Simulation summary

Q: What does r²SCAN with spin-orbit coupling, by independent particles and with the shift to HSE06's gap give for Mg2HgCdSe4 (I-42m) (gap: HSE06, wavelength: 589, thickness: 500)?
A: The spread in the absorption edge across light polarizations with SOC is 0.10 eV, the absorption coefficient α at λ = 589 nm (SOC included) is 2.38 per μm, the maximum theoretical photovoltaic efficiency of a 500 nm thick absorber layer including spin-orbit coupling is 22.8 % and the independent-particle electronic dielectric constant ε$_∞$ with SOC is 5.71.

Task: estimate the r²SCAN with spin-orbit coupling, by independent particles and with the shift to G0W0's gap result for rhombohedral ordered InTe$_{0.5}$Se$_{0.5}$ (No. 160) (gap: G0W0, wavelength: 589, thickness: 500).
Answer: spread in the absorption edge across light polarizations with SOC 0.64 eV, absorption coefficient α at λ = 589 nm (SOC included) 3.51 per μm, maximum theoretical photovoltaic efficiency of a 500 nm thick absorber layer including spin-orbit coupling 27.1 % and independent-particle electronic dielectric constant ε$_∞$ with SOC 8.16

Q: What does r²SCAN with spin-orbit coupling, by independent particles and with the shift to HSE06's gap give for 2H-MoTe$_2$ (No. 194) (gap: HSE06, wavelength: 589, thickness: 500)?
A: The spread in the absorption edge across light polarizations with SOC is 0.26 eV, the absorption coefficient α at λ = 589 nm (SOC included) is 33.31 per μm, the maximum theoretical photovoltaic efficiency of a 500 nm thick absorber layer including spin-orbit coupling is 25.3 % and the independent-particle electronic dielectric constant ε$_∞$ with SOC is 15.53.